Simulation summary

## rhombohedral AsS$_3$Sn in #148
LDA results
hole effective mass (harmonic mean over directions): 0.696 m₀

## Zn3In2Se6 in R3, +2.25% uniaxial strain along [11-20], other dimensions held
r²SCAN results
hole effective mass (harmonic mean over directions): 0.379 m₀
strain energy E$_s$: 2.708 meV atom⁻¹
tension-positive uniaxial stress: 1.573 GPa

## trigonal Bi$_2$Te$_3$ in #164, biaxially strained by +2% in the (0001) plane
GLLB-SC results
hole effective mass (harmonic mean over directions): 0.465 m₀
lab value: unstrained Bi2Te3 (R-3m): hole mass 0.2 m_e (300 K)

## S in R-3, at 1.5 GPa
EV93 results
hole effective mass (harmonic mean over directions): 2.723 m₀

## cubic perovskite F$_3$MnTl
mBJ results
remark: doubtful
hole effective mass (harmonic mean over directions): 5.103 m₀

## trigonal AgAlS$_2$ in #156
TASK results
hole effective mass (harmonic mean over directions): 0.760 m₀

## triclinic C$_{15}$H$_{15}$N$_3$O$_2$ in #2, pressure: 1 GPa
PBEsol+D3(BJ) results
hole effective mass (harmonic mean over directions): 2.514 m₀

## tetragonal BaCaMnO$_4$ in #107, uniaxially strained by +1% along [001]
r2SCAN+rVV10 results
remark: doubtful
hole effective mass (harmonic mean over directions): 1.385 m₀

## h-BN
r2SCAN+rVV10 results
remark: doubtful
hole effective mass (harmonic mean over directions): 1.006 m₀

## rhombohedral InMgO$_6$ScSi in #146, constrained to the MgAlInSiO$_6$ lattice
HSE06 results
remark: doubtful
hole effective mass (harmonic mean over directions): 1.700 m₀

## triclinic C$_{20}$H$_{20}$S$_2$ in #2, pressure: 2 GPa
rVV10 results
remark: doubtful
hole effective mass (harmonic mean over directions): 2.086 m₀

## rhombohedral Mg$_2$O$_6$ScV in #146
r²SCAN results
remark: doubtful
hole effective mass (harmonic mean over directions): 3.312 m₀

## trigonal Cd$_4$MgTe$_8$Zn$_3$ in #156
r²SCAN results
hole effective mass (harmonic mean over directions): 0.314 m₀

## tetragonal AuInMg$_2$S$_4$ in #121, (001) biaxial strain, ε$_∥$ = +3%, ε$_⊥$ = 0
PBEsol results
remark: doubtful
hole effective mass (harmonic mean over directions): 0.461 m₀

## monoclinic C$_8$H$_8$Br$_4$ in #14, biaxially strained by +2.25% in the (001) plane
rVV10 results
hole effective mass (harmonic mean over directions): 1.581 m₀
strain energy E$_s$: 1.037 meV atom⁻¹
avg. in-plane stress (+ = tension): 0.522 GPa

## KNa2VO4 in I-42m
SCAN+rVV10 results
remark: doubtful
hole effective mass (harmonic mean over directions): 3.503 m₀

## monoclinic BiCsKLaTe$_4$ in #10
mBEEF results
remark: doubtful
hole effective mass (harmonic mean over directions): 0.658 m₀

## rhombohedral Cl$_3$H$_4$NSn in #146
PBEsol results
hole effective mass (harmonic mean over directions): 0.260 m₀

## MnS in I-4m2
PBEsol results
hole effective mass (harmonic mean over directions): 0.901 m₀
polycrystalline shear modulus in the Voigt-Reuss-Hill approximation: 13.99 GPa
VRH Young's modulus: 38.81 GPa
largest local magnetic moment (spin contribution): 3.851 μB
Poisson's ratio ν$_H$ in the Hill approximation: 0.387
polycrystalline P-wave velocity: 4.502 km/s
lab value: MnS (α, Fm-3m): ordered moment 5 μB (for Mn, low temperature, neutron diffraction)

## C4H21NO6 in P21/m, at 1 GPa
r2SCAN+D3(BJ) results
remark: doubtful: two programs disagree under rVV10
hole effective mass (harmonic mean over directions): 4.156 m₀

## BaZrN2 in P4/nmm, -1.5% uniaxial strain along [001]
PBEsol results
hole effective mass (harmonic mean over directions): 0.454 m₀
strain energy E$_s$: 1.376 meV atom⁻¹
tension-positive uniaxial stress: -1.582 GPa

## tetragonal Ga$_2$Se$_4$Te in #87, uniaxially strained by -1% along [001]
r²SCAN results
hole effective mass (harmonic mean over directions): 0.962 m₀
strain energy E$_s$: 0.751 meV atom⁻¹
tension-positive uniaxial stress: -0.826 GPa

## orthorhombic ordered Mo$_{0.25}$W$_{0.75}$Te$_2$ in #44, biaxially strained by +1% in the (010) plane
r2SCAN+rVV10 results
remark: doubtful
hole effective mass (harmonic mean over directions): 1.169 m₀

## RbLaS2 in R-3m
LMBJ results
remark: doubtful
hole effective mass (harmonic mean over directions): 1.217 m₀

## hexagonal Ba$_2$Br$_3$I$_3$Pb in #190
EV93 results
hole effective mass (harmonic mean over directions): 2.897 m₀

## triclinic Cl$_6$PtS$_2$ in #2
rev-vdW-DF2 results
remark: doubtful
hole effective mass (harmonic mean over directions): 1.343 m₀

## triclinic OSe$_3$Te in #1, biaxially strained by -1.5% in the (001) plane
TASK results
hole effective mass (harmonic mean over directions): 0.832 m₀

## orthorhombic Al$_3$GaP$_2$Sb$_2$ in #38, uniaxially strained by -2% along [001]
optB88-vdW results
hole effective mass (harmonic mean over directions): 0.200 m₀

## mixed-valence perovskite AuBr$_3$Cs, biaxially strained by -2.4% in the (001) plane
LDA results
hole effective mass (harmonic mean over directions): 0.137 m₀

## triclinic Al$_4$GeS$_{10}$Si in #1
PBEsol results
hole effective mass (harmonic mean over directions): 0.891 m₀

## hexaiodobenzene (C$_6$I$_6$)
optB88-vdW results
hole effective mass (harmonic mean over directions): 2.749 m₀

## trigonal Al$_2$MgO$_6$Zr in #164
r²SCAN results
remark: doubtful
hole effective mass (harmonic mean over directions): 2.121 m₀